DFT results

| compound | theory | remark | result |
|---|---|---|---|
| interstitial H in amorphous In-Ga oxide (In:Ga = 3:1) | DD-PBE0 | a learned potential made the glass; not checked against measurements | standard deviation over sites of the lowest single-hop barrier (charge +1, the proton moves to another O) 0.22 eV |
| H_i defect in amorphous In-Ga-Zn oxide, cation ratio In:Ga:Zn = 2:1:3 | hybrid DFT (HSE06) | a learned potential made the glass; not checked against measurements; only 10 of 28 sites gave a value; in r2SCAN it would probably ionise first at some sites; a larger cell would probably lower r2SCAN's barrier at most sites | standard deviation over sites of the lowest single-hop barrier (charge -1, from H on metal to a hydroxyl) 0.32 eV |
| V_O+2H complex in a-InGaO (In:Ga = 1:1) | HSE06 (relaxed in HSE06) | a learned potential made the glass; not checked against measurements; a larger cell would probably lower r2SCAN's barrier at some sites | standard deviation over sites of the lowest single-hop barrier (charge 0, from two H on metals to H2) 0.16 eV |
| substitutional hydrogen on an oxygen site, H_O, in amorphous indium tin zinc oxide (In:Sn:Zn = 3:1:2) | HSE06 (relaxed in HSE06) | a learned potential made the glass; not checked against measurements; in r2SCAN it would probably ionise first at some sites | standard deviation over sites of the lowest single-hop barrier (charge +1, from H on metal to a hydroxyl) 0.56 eV; standard deviation over sites of the lowest single-hop barrier (charge +1, H moves among the metals) 0.75 eV |
| H_i defect in amorphous In-Ga-Zn oxide, cation ratio In:Ga:Zn = 5:1:3 | hybrid DFT (HSE06) | a learned potential made the glass; not checked against measurements; only 4 of 24 sites gave a value; in r2SCAN it would probably ionise first at some sites; a larger cell would probably lower r2SCAN's barrier at most sites | standard deviation over sites of the lowest single-hop barrier (charge -1, from H on metal to a hydroxyl) 0.14 eV |
| V_O+2H complex in a-InGaO (In:Ga = 1:2) | hybrid DFT (HSE06) | a learned potential made the glass; not checked against measurements; a larger cell would probably lower r2SCAN's barrier at some sites | standard deviation over sites of the lowest single-hop barrier (charge 0, from two H on metals to H2) 0.57 eV; standard deviation over sites of the lowest single-hop barrier (charge 0, from two H on metals to one H on metal and a hydroxyl) 0.68 eV |
| interstitial H in amorphous In-Ga-Zn oxide (In:Ga:Zn = 1:1:4) | hybrid DFT (HSE06) | a learned potential made the glass; not checked against measurements | standard deviation over sites of the lowest single-hop barrier (charge +1, the proton moves to another O) 0.26 eV |
| an O vacancy in amorphous In-Ga-Zn oxide (In:Ga:Zn = 2:1:2) | DD-PBE0 | a learned potential made the glass; not checked against measurements | standard deviation over sites of the lowest single-hop barrier (charge +2, the vacancy moves) 0.30 eV |
| hydrogen interstitial defect in a-Ga-Zn-O, Ga/Zn = 1/1 | DD-PBE0 | a learned potential made the glass; not checked against measurements; in r2SCAN it would probably ionise first at some sites; a larger cell would probably lower r2SCAN's barrier at some sites | standard deviation over sites of the lowest single-hop barrier (charge -1, from H on metal to a hydroxyl) 0.41 eV |
| V_O+2H complex in a-GaZnO (Ga:Zn = 1:5) | DFT (r2SCAN) | a learned potential made the glass; not checked against measurements | standard deviation over sites of the lowest single-hop barrier (charge 0, H moves among the metals) 0.43 eV; standard deviation over sites of the lowest single-hop barrier (charge 0, from two H on metals to one H on metal and a hydroxyl) 0.40 eV; standard deviation over sites of the lowest single-hop barrier (charge 0, from two H on metals to H2) 0.42 eV |
| an O vacancy holding two H in amorphous In-Zn oxide (In:Zn = 1:2) | DD-PBE0 | a learned potential made the glass; not checked against measurements | standard deviation over sites of the lowest single-hop barrier (charge 0, H moves among the metals) 0.33 eV |
| a-InGaZnO4 (cooled at 3 K/ps) with interstitial H | HSE06 (relaxed in HSE06) | a learned potential made the glass; not checked against measurements | standard deviation over sites of the lowest single-hop barrier (charge +1, the proton moves to another O) 0.22 eV |
| H_i defect in amorphous In-Ga-Zn oxide, cation ratio In:Ga:Zn = 2:3:1 | DD-PBE0 | a learned potential made the glass; not checked against measurements | standard deviation over sites of the lowest single-hop barrier (charge +1, the proton moves to another O) 0.28 eV |
| one H trapped in an O vacancy in amorphous In2O3 | HISS | a learned potential made the glass; not checked against measurements; in r2SCAN it would probably ionise first at some sites | standard deviation over sites of the lowest single-hop barrier (charge +1, from H on metal to a hydroxyl) 0.31 eV |
| hydrogen interstitial defect in a-In-Zn-O, In/Zn = 1/1 | HISS | a learned potential made the glass; not checked against measurements; only 6 of 28 sites gave a value; in r2SCAN it would probably ionise first at some sites; a larger cell would probably lower r2SCAN's barrier at most sites | standard deviation over sites of the lowest single-hop barrier (charge -1, from H on metal to a hydroxyl) 0.20 eV |
| H_i defect in amorphous In-Ga-Zn oxide, cation ratio In:Ga:Zn = 4:2:3 | DD-PBE0 | a learned potential made the glass; not checked against measurements | standard deviation over sites of the lowest single-hop barrier (charge +1, the proton moves to another O) 0.29 eV |